Within DFT (r2SCAN), Sc2Te3 [I41md, tetragonal] is found to have a formation energy of -1.1 eV/atom. ordered Ba0.5Sr0.5Pb2 [P2/m, monoclinic] (superlattice with 1/1 periodicity) was studied in DFT (PBEsol), where its shear modulus (VRH average) equals 16.25 GPa, its isotropic Young's modulus in the Voigt–Reuss–Hill (VRH) scheme equals 42.03 GPa, its Poisson's ratio (Voigt–Reuss–Hill average) equals 0.293, its polycrystalline longitudinal sound velocity equals 2.587 km/s, its transverse wave speed c_T in a polycrystalline solid equals 1.399 km/s and its Debye temperature (elastic) equals 141.9 K. RbEuO2 [R-3m] was studied in hybrid DFT (HSE06), where its maximum local spin moment equals 5.926 Bohr magnetons. Within DFT (r2SCAN), C2MoTaV2 [Pm, monoclinic] is found to have a volume per atom of 12 Å³/atom. CrFeSi2 [Fm-3m, cubic] was studied in DFT (PBEsol), where its formation energy equals -0.3 eV/atom. Ni2Si2Zr [I4/mmm, tetragonal] was studied in DFT (r2SCAN), where its average DOS within approximately ±0.4 eV of the Fermi level equals 0.567 states/eV per atom. RhSSn [P21/c, monoclinic] was studied in MACE-MPA-0 (machine-learned potential), where its formation energy equals -0.5 eV/atom. ordered Na0.5Li0.5TaO3 [R3, rhombohedral] (superlattice with 1/1 periodicity) was studied in DFT (LDA) (remark: doubtful: it includes the strain energy of another functional's geometry), where its formation energy equals -3.0 eV/atom. Nb2CoIrSi2 [P-4m2] (1 + 1 superlattice) was studied in evGW@r²SCAN, where its calculated band gap equals 0.5 eV. Within DFT (r2SCAN), ordered ScCu2Al1.5Ga1.5 [P6/mmm, hexagonal] (superlattice with 2/2 periodicity) is found to have a volume per atom of 15 Å³/atom. Mn3Co [Pmmn] was studied in hybrid DFT (HSE06), where its average DOS within approximately ±0.4 eV of the Fermi level equals 0.723 states/eV per atom. Within PBE0, SrLiCuO2 [P-4m2] (2 + 2 superlattice) is found to have a calculated band gap of 4.0 eV. Sc2InS [P63/mmc] was studied in DFT (r2SCAN), where its length of lattice vector a equals 3.581 Å, its lattice parameter c equals 15.14 Å, its density ρ equals 4.677 g/cm^3, its mean nearest-neighbour distance equals 2.683 Å and its average distance d_avg from In to the 6 nearest atoms equals 3.090 Å. NiIn2 [I4/mcm] was studied in WC, where its average DOS within approximately ±0.4 eV of the Fermi level equals 0.478 states/eV per atom. Measurements on In0.5Ga0.5P (phase not stated) find a band gap of 1.83 eV (p-type layer in tandem cell). Within hybrid DFT (HSE06), ordered In0.5Ga0.5P [Cmmm, orthorhombic] (superlattice with 3/3 periodicity) is found to have a calculated band gap of 1.9 eV. Within BEEF-vdW, Ni3RuTaTi [R3m, rhombohedral] is found to have an average DOS within approximately ±0.4 eV of the Fermi level of 1.245 states/eV per atom.